Measurements on GeS2 (amorphous) find a shear modulus of 6.06 GPa (glass, listed for glass transition range) and a Young's modulus of 20 GPa. r2SCAN+rVV10 predicts that GeS2 (I-4) has a shear modulus of 7 GPa and a modulus of elasticity in tension of 17 GPa.
r²SCAN gives Pd5Tl3 (Cmcm) a shear modulus of 31 GPa and a modulus of elasticity in tension of 87 GPa.
r²SCAN predicts that CsGaTeS (Cc) has a shear modulus of 5 GPa and a modulus of elasticity in tension of 14 GPa.
r2SCAN+rVV10 gives K2AlICl4 (Pbcm) a shear modulus of 6 GPa and a modulus of elasticity in tension of 15 GPa.
r²SCAN gives CsTa6C3Se6 (P-31m) a shear modulus of 26 GPa and a modulus of elasticity in tension of 67 GPa.
r2SCAN+rVV10 gives Li2PbCd21Se24 (R3) a shear modulus of 13 GPa and a modulus of elasticity in tension of 36 GPa.
r²SCAN gives NbGeSb (Pnma) a shear modulus of 94 GPa and a modulus of elasticity in tension of 227 GPa.
r²SCAN gives Pb2Ru2O7 pyrochlore a shear modulus of 82 GPa and a modulus of elasticity in tension of 207 GPa.
r²SCAN predicts that IrPd6Au2Zn9 (Cmmm) has a shear modulus of 33 GPa and a modulus of elasticity in tension of 93 GPa.
r2SCAN+U gives NaLiCa2Mn2V4(PO4)6 (P1) a shear modulus of 45 GPa and a modulus of elasticity in tension of 118 GPa.
r²SCAN predicts that Co3AlSi5 (C2/c) has a shear modulus of 63 GPa and a modulus of elasticity in tension of 169 GPa.
r2SCAN+rVV10 predicts that PbCd2S3 (P-3m1) has a shear modulus of 33 GPa and a modulus of elasticity in tension of 86 GPa.
r²SCAN gives Zr6Al2N (Fm-3m) a shear modulus of 26 GPa and a modulus of elasticity in tension of 73 GPa.
r²SCAN predicts that Li2SrBr4 (Cmc21) has a shear modulus of 13 GPa and a modulus of elasticity in tension of 33 GPa.
r²SCAN gives CuZn2InO4 (P-3m1) a shear modulus of 41 GPa and a modulus of elasticity in tension of 112 GPa.
r2SCAN+rVV10 gives Li2ZnSiSe4 (Pmn21) a shear modulus of 17 GPa and a modulus of elasticity in tension of 46 GPa.
r²SCAN gives Ba4Pb2Ga3Ta3O18 (Imm2) a shear modulus of 88 GPa and a modulus of elasticity in tension of 223 GPa.
r²SCAN predicts that Nb3Pd7Te2 (Immm) has a shear modulus of 30 GPa and a modulus of elasticity in tension of 73 GPa.
r²SCAN gives Pd5Sb (C2/m) a shear modulus of 40 GPa and a modulus of elasticity in tension of 111 GPa.
r²SCAN gives Li2WO4·H2O (Pna21) a shear modulus of 13 GPa and a modulus of elasticity in tension of 33 GPa.
r2SCAN+U+rVV10 predicts that NaCrF6 (P-1) has a shear modulus of 11 GPa and a modulus of elasticity in tension of 28 GPa.
r²SCAN gives CsRb3Y4Ti6O20 (P1) a shear modulus of 45 GPa and a modulus of elasticity in tension of 111 GPa.
r2SCAN+rVV10 gives FeSb8(BF4)7F36 (Pm) a shear modulus of 10 GPa and a modulus of elasticity in tension of 25 GPa.
r²SCAN gives Ga2SiO5 (Pnma) a shear modulus of 72 GPa and a modulus of elasticity in tension of 187 GPa.
r²SCAN gives Ta2CSe2 (P-3m1) a shear modulus of 39 GPa and a modulus of elasticity in tension of 95 GPa.
r2SCAN+U gives CaMn(PO4)2 (C2/m) a shear modulus of 63 GPa and a modulus of elasticity in tension of 153 GPa.
r²SCAN gives GdSn2V8SbO28 (P-1) a shear modulus of 26 GPa and a modulus of elasticity in tension of 70 GPa.
r²SCAN gives CsBa7Hf8N16 (Amm2) a shear modulus of 40 GPa and a modulus of elasticity in tension of 107 GPa.
r²SCAN gives Ni8GaSi15 (F-43m) a shear modulus of 67 GPa and a modulus of elasticity in tension of 176 GPa.
r²SCAN predicts that Ti2BO (R-3m) has a shear modulus of 153 GPa and a modulus of elasticity in tension of 374 GPa.
r2SCAN+rVV10 predicts that RbNi3In4 (R-3m) has a shear modulus of 25 GPa and a modulus of elasticity in tension of 63 GPa.
r2SCAN+rVV10 predicts that WO3 (Pnma) has a shear modulus of 59 GPa and a modulus of elasticity in tension of 142 GPa.